According to r2SCAN meta-GGA, OsTi3 (Immm, #71) has a crystal density of 8.793 g/cm³, a mean nearest-neighbour (NN) spacing of 2.629 Å, an a-axis length of 3.110 Å, a b of 4.469 Å, a c-axis lattice parameter of 9.071 Å and an average Os-site bond length (8 nearest neighbors) of 2.660 Å. At the r2SCAN meta-GGA level, Ga2Ca3Sb4 (C2/c, #15) shows a crystal density of 4.625 g/cm³, a mean nearest-neighbour (NN) spacing of 2.817 Å, an a-axis length of 13.85 Å, a b of 10.92 Å, a c-axis lattice parameter of 7.098 Å and a lattice parameter β (conventional cell) of 92.66 deg. At the r2SCAN meta-GGA level, Zr2Se (P6_3/mmc, #194) shows a crystal density of 6.596 g/cm³, a mean nearest-neighbour (NN) spacing of 2.775 Å, an a-axis length of 3.510 Å, a c-axis lattice parameter of 12.33 Å and an average Zr-site bond length (6 nearest neighbors) of 2.949 Å. At the r2SCAN meta-GGA level, Lu4Sr3O9 (R3, #146) shows a crystal density of 7.497 g/cm³, a mean nearest-neighbour (NN) spacing of 2.228 Å, an a-axis length of 5.862 Å, a c-axis lattice parameter of 24.71 Å and a Sr–neighbour distance averaged over the 3 closest atoms of 2.489 Å. At the HSE06 hybrid DFT level, Rb2CuAuO4 (Amm2) shows a crystal density of 4.893 g/cm³, a mean nearest-neighbour (NN) spacing of 2.092 Å, an a-axis length of 5.724 Å, a b of 4.865 Å, a c-axis lattice parameter of 12.08 Å and a Cu–neighbour distance averaged over the 4 closest atoms of 1.822 Å. At the r2SCAN meta-GGA level, PtRu2 (P-62m, #189) shows a crystal density of 15.62 g/cm³, a mean nearest-neighbour (NN) spacing of 2.680 Å, an a-axis length of 4.735 Å, a c-axis lattice parameter of 4.351 Å and an average Pt-site bond length (12 nearest neighbors) of 2.715 Å. At the HSE06 hybrid DFT level, ZnCd6Se3Te4 (R3m, #160) shows a crystal density of 5.578 g/cm³, a mean nearest-neighbour (NN) spacing of 2.691 Å, an a-axis length of 4.470 Å, a c-axis lattice parameter of 76.76 Å and an average Zn-site bond length (4 nearest neighbors) of 2.650 Å. At the r2SCAN meta-GGA level, ordered Pt4Sn0.5Ge0.5 (C2/m, #12) shows a crystal density of 17.10 g/cm³, a mean nearest-neighbour (NN) spacing of 2.615 Å, an a-axis length of 7.854 Å, a b of 7.633 Å, a c-axis lattice parameter of 5.998 Å and a lattice parameter β (conventional cell) of 108.9 deg. According to DFT (PBEsol), AlCoFeV (F-43m, #216) has a crystal density of 7.054 g/cm³, a mean nearest-neighbour (NN) spacing of 2.451 Å, an a-axis length of 5.661 Å and an average Al-site bond length (8 nearest neighbors) of 2.451 Å. At the HSE06 hybrid DFT level, HfSc2MgO6 (R3, #146) shows a crystal density of 5.580 g/cm³, a mean nearest-neighbour (NN) spacing of 2.048 Å, an a-axis length of 5.309 Å, a c-axis lattice parameter of 14.22 Å and a Sc–neighbour distance averaged over the 6 closest atoms of 2.126 Å. According to r2SCAN meta-GGA, VTiB4 (P6/mmm, #191) has a crystal density of 4.841 g/cm³, a mean nearest-neighbour (NN) spacing of 1.934 Å, an a-axis length of 3.004 Å, a c-axis lattice parameter of 6.235 Å and an average Ti-site bond length (12 nearest neighbors) of 2.360 Å. According to r2SCAN meta-GGA, NaLi2YP2 (P-3m1) has a crystal density of 2.962 g/cm³, a mean nearest-neighbour (NN) spacing of 2.595 Å, an a-axis length of 4.179 Å, a c-axis lattice parameter of 6.960 Å and an average P-site bond length (3 nearest neighbors) of 2.483 Å. According to r2SCAN meta-GGA, ordered Si0.5Ge0.5O2 (I-4, #82) has a crystal density of 2.988 g/cm³, a mean nearest-neighbour (NN) spacing of 1.640 Å, a Si–neighbour distance averaged over the 4 closest atoms of 1.621 Å and a Ge–neighbour distance averaged over the 4 closest atoms of 1.735 Å. According to r2SCAN meta-GGA, ordered Ba0.5Sr0.5La2MgO5 (I422, #97) has a crystal density of 6.013 g/cm³, a mean nearest-neighbour (NN) spacing of 2.200 Å, an a-axis length of 6.875 Å, a c-axis lattice parameter of 11.56 Å and an average Mg-site bond length (4 nearest neighbors) of 1.938 Å. According to r2SCAN meta-GGA, ZnCd3Mg2Se6 (C222, #21) has a crystal density of 4.761 g/cm³, a mean nearest-neighbour (NN) spacing of 2.551 Å, an a-axis length of 5.994 Å, a b of 17.99 Å, a c-axis lattice parameter of 5.986 Å and an average Se-site bond length (4 nearest neighbors) of 2.596 Å. At the DFT (PBEsol) level, YLaSe2 (P4/mmm, #123) shows a crystal density of 6.331 g/cm³, a mean nearest-neighbour (NN) spacing of 2.934 Å, a La–neighbour distance averaged over the 6 closest atoms of 2.935 Å and an Y–neighbour distance averaged over the 6 closest atoms of 2.935 Å. According to r2SCAN meta-GGA, CuAuGaBO4 (I-4) has a crystal density of 7.942 g/cm³, a mean nearest-neighbour (NN) spacing of 1.725 Å, an a-axis length of 4.743 Å, a c-axis lattice parameter of 7.528 Å and an average Au-site bond length (4 nearest neighbors) of 2.364 Å. At the DFT (PBEsol) level, ordered InTe0.5S0.5 (Pmn2_1, #31) shows a crystal density of 5.888 g/cm³, a mean nearest-neighbour (NN) spacing of 2.627 Å, an a-axis length of 4.192 Å, a b of 4.723 Å, a c-axis lattice parameter of 11.09 Å and a S–neighbour distance averaged over the 3 closest atoms of 2.590 Å. According to r²SCAN+D3(BJ), ordered NbSi0.75Ge0.25S (I-42m, #121) has a crystal density of 5.862 g/cm³, a mean nearest-neighbour (NN) spacing of 2.550 Å, an a-axis length of 4.895 Å, a c-axis lattice parameter of 15.53 Å and an average S-site bond length (4 nearest neighbors) of 2.619 Å. At the DFT (PBEsol) level, ordered MnFe2Al1.5In1.5 (I4/mmm, #139) shows a crystal density of 7.491 g/cm³, an a-axis length of 3.944 Å, an Al–neighbour distance averaged over the 8 closest atoms of 2.672 Å and an In–neighbour distance averaged over the 8 closest atoms of 2.671 Å. At the r²SCAN+D3(BJ) level, Pd3TeS5 (Cm, #8) shows a crystal density of 5.910 g/cm³, a mean nearest-neighbour (NN) spacing of 2.413 Å, an a-axis length of 11.79 Å, a b of 3.617 Å, a c-axis lattice parameter of 8.030 Å and a lattice parameter β (conventional cell) of 95.01 deg. According to r2SCAN meta-GGA, Ag2LiMg4 (R-3m, #166) has a crystal density of 3.787 g/cm³, a mean nearest-neighbour (NN) spacing of 2.785 Å, an a-axis length of 4.694 Å, a c-axis lattice parameter of 22.05 Å and an average Li-site bond length (14 nearest neighbors) of 3.042 Å. According to r2SCAN meta-GGA, Zn2SnO4 (I-42m) has a crystal density of 5.196 g/cm³, a mean nearest-neighbour (NN) spacing of 1.968 Å, an a-axis length of 4.583 Å, a c-axis lattice parameter of 9.541 Å and an average Sn-site bond length (4 nearest neighbors) of 1.968 Å. As measured, Zn2SnO4 (spinel, Fd-3m) has a density of 6.393 g/cm³ (X-ray density). At the r2SCAN meta-GGA level, Ge2C (I4_1/amd, #141) shows a crystal density of 5.713 g/cm³, a mean nearest-neighbour (NN) spacing of 2.055 Å, an a-axis length of 3.482 Å, a c-axis lattice parameter of 15.08 Å and an average C-site bond length (4 nearest neighbors) of 2.055 Å. At the r2SCAN meta-GGA level, ordered In0.5Al0.5Sb (Pmm2, #25) shows a crystal density of 4.969 g/cm³, a mean nearest-neighbour (NN) spacing of 2.734 Å, an a-axis length of 4.498 Å, a b of 4.498 Å, a c-axis lattice parameter of 19.09 Å and an average Sb-site bond length (4 nearest neighbors) of 2.756 Å. According to r2SCAN meta-GGA, Ta2MgC (R-3m, #166) has a crystal density of 10.54 g/cm³, a mean nearest-neighbour (NN) spacing of 2.403 Å, an a-axis length of 3.102 Å, a c-axis lattice parameter of 22.60 Å and an average Ta-site bond length (3 nearest neighbors) of 2.170 Å. According to r2SCAN meta-GGA, Cd5SeTe4 (R-3m) has a crystal density of 7.063 g/cm³, a mean nearest-neighbour (NN) spacing of 2.986 Å, an a-axis length of 4.238 Å, a c-axis lattice parameter of 52.22 Å and an average Cd-site bond length (6 nearest neighbors) of 3.004 Å. According to DFT (PBEsol), Li2HgSnSeTe3 (Cm) has a crystal density of 5.469 g/cm³, a mean nearest-neighbour (NN) spacing of 2.608 Å, an a-axis length of 8.734 Å, a b of 8.926 Å, a c-axis lattice parameter of 7.535 Å and a lattice parameter β (conventional cell) of 124.7 deg. At the r2SCAN meta-GGA level, V2ScYO8 (I-4m2, #119) shows a crystal density of 4.002 g/cm³, a mean nearest-neighbour (NN) spacing of 1.796 Å, an a-axis length of 6.977 Å, a c-axis lattice parameter of 6.202 Å, an Y–neighbour distance averaged over the 8 closest atoms of 2.343 Å and a Sc–neighbour distance averaged over the 8 closest atoms of 2.277 Å. At the DFT (PBEsol) level, 18R-zinc sulfide (R3m, #160) shows a crystal density of 4.210 g/cm³, a mean nearest-neighbour (NN) spacing of 2.319 Å, an a-axis length of 3.786 Å, a c-axis lattice parameter of 55.73 Å and an average S-site bond length (4 nearest neighbors) of 2.320 Å. When it is measured, a = 3.82, c = 46.8 Å (15R, hexagonal axes). When ZnS (phase not stated) is measured, the density is 4.08 g/cm³. According to HSE06 hybrid DFT, HgBaKAs (F-43m, #216) has a crystal density of 5.764 g/cm³, a mean nearest-neighbour (NN) spacing of 3.484 Å, an a-axis length of 8.045 Å and an average K-site bond length (8 nearest neighbors) of 3.484 Å. According to r2SCAN meta-GGA, Ni2YMgSi2 (P-3m1, #164) has a crystal density of 5.092 g/cm³, a mean nearest-neighbour (NN) spacing of 2.500 Å, an a-axis length of 4.042 Å, a c-axis lattice parameter of 6.612 Å and an average Ni-site bond length (3 nearest neighbors) of 2.347 Å.